DFT results

Crystal & Space group & Method & Reflectivity (450 nm) [%] & Reflectivity (550 nm) [%] & Reflectivity (633 nm) [%] & Reflectivity (650 nm) [%] \\
\hline
Au₃PdZn₄ & Pmma & DFT-r2SCAN & 50 & 70 & 89 & 90 \\
Zr3PN6 & Cmc21 & DFT-r2SCAN & 22 & 20 & 20 & 20 \\
Al₃CaPd₃Y₂ & Amm2 & DFT-r2SCAN & 43 & 45 & 54 & 55 \\
Mg₃Rh₄Sn & R3̄m & DFT-r2SCAN & 52 & 53 & 55 & 56 \\
In₂Ni₄Sr₃ & C2/m & DFT-r2SCAN & 52 & 53 & 54 & 54 \\
Hf₃Mg₂Zr₂ & Cmmm & DFT-r2SCAN & 57 & 61 & 64 & 64 \\
NiRh₂Sc₄Zn & R3̄m & DFT-r2SCAN & 32 & 36 & 46 & 50 \\
GaIr₅ & Cmmm & DFT-r2SCAN & 64 & 68 & 68 & 69 \\
Ca₂CoCuN & P4/mmm & DFT-r2SCAN & 45 & 44 & 48 & 48 \\
Ga₃RhRu₂Zr₃ & P6̄2m & DFT-r2SCAN & 55 & 50 & 47 & 46 \\
triiron aluminide (Fe₃Al) & P2/m & DFT-r2SCAN & 51 & 55 & 57 & 57 \\
AsSb₂Sn₃ & I4/mmm & r2SCAN+rVV10 & 82 & 82 & 81 & 81 \\
CaGa₂LaPd₄ & P6̄m2 & DFT-r2SCAN & 42 & 46 & 60 & 63 \\
Ca₃In₂ & C2/c & DFT-r2SCAN & 52 & 60 & 62 & 63 \\
Nb5Au2 & I4/mmm & DFT-r2SCAN & 54 & 56 & 58 & 58 \\
Ga₂SbZr₅ & I4/mcm & DFT-r2SCAN & 42 & 43 & 45 & 46 \\
As₃Cu₄Sr & P4/mmm & DFT-r2SCAN & 43 & 44 & 37 & 36 \\
AgPdRhSn & F4̄3m & DFT-r2SCAN & 44 & 48 & 53 & 53 \\
GaGeNi₆ & P4/mmm & DFT-r2SCAN & 61 & 70 & 69 & 70 \\
La2RuRh3Si4 & P-4m2 & DFT-r2SCAN & 42 & 43 & 46 & 48 \\
CoIr4Ga3 & I4/mmm & DFT-r2SCAN & 50 & 49 & 50 & 50 \\
Ti6GaSn & Pm-3 & DFT-r2SCAN & 55 & 58 & 57 & 57 \\
AuSn₃Sr & Cmmm & DFT-r2SCAN & 53 & 59 & 60 & 60 \\
Ca2NiSn8 & P4/mmm & DFT-r2SCAN & 70 & 76 & 77 & 78 \\
Nb6VMo & I4/mmm & DFT-r2SCAN & 57 & 57 & 59 & 59 \\
BGaMo & Cmcm & DFT-r2SCAN & 54 & 46 & 43 & 43 \\
B₂Rh₂Zn & I4/mmm & DFT-r2SCAN & 44 & 44 & 42 & 42 \\
BaP₂V₂ & I4/mmm & DFT-r2SCAN & 37 & 34 & 40 & 41 \\
C₃Sc₃W & Cmcm & DFT-r2SCAN & 36 & 40 & 42 & 43 \\
AuSr₅Zn₂ & I4/mcm & DFT-r2SCAN & 63 & 66 & 65 & 65 \\
Pd₁₅PtZn₄ & P4/mmm & DFT-r2SCAN & 62 & 64 & 67 & 68 \\
HgLi₃ & Fm3̄m & DFT-r2SCAN & 85 & 89 & 90 & 90 \\